Formula & Case & Functional & Remark & Energy of the 0/-1 transition level relative to the valence-band edge of Si$_{0.75}$Ge$_{0.25}$ [eV] & Energy of the -1/-2 transition level relative to the valence-band edge of Si$_{0.75}$Ge$_{0.25}$ [eV] \\
\hline
Ge vacancy near the SiO$_2$/Si$_{0.75}$Ge$_{0.25}$(110) interface (Si$_{0.75}$Ge$_{0.25}$ strained to Si) & 6.8 Å deep in Si$_{0.75}$Ge$_{0.25}$ from interface 1, site coordinated by 1 Ge and 3 Si & r2SCAN & one site in one model; a nearby site is lower; a lower state of another sort isn't counted; the same calculation in HSE06 missed its lab check & 0.27 & 0.33 \\